First-principles data

## α-cristobalite silicon dioxide
rigid-ion Morse (force field) results
bulk modulus B_0: 17 GPa
measured: bulk modulus = 16.4 GPa (α-cristobalite, 298 K, adiabatic, Voigt-Reuss-Hill average)